Computed values

Compound, Space group, Theory, Result
C15H12O4, P2_1, HSE06, theoretical smallest valence-to-conduction band separation at the same k-point 2.78 eV; theoretical E_g (with SOC) 2.78 eV
InAlSe2, Cm, r2SCAN with spin–orbit coupling, VB spin splitting 0.00 meV; coefficient α of the SOC-induced valence-band spin splitting 0.06 eV Å; SOC-induced conduction-band spin splitting 32 meV
Ac2MgVO6, R-3, r2SCAN+U, V-site μ_spin magnitude (incl. SOC) 0.80 μ_B; total spin magnetic moment with spin-orbit coupling 1.00 μB per formula unit
Pd2AuIn2, Cmc2_1, r²SCAN, "resistivity × MFP, worst axis 18.2 ×10⁻¹⁶ Ω m²"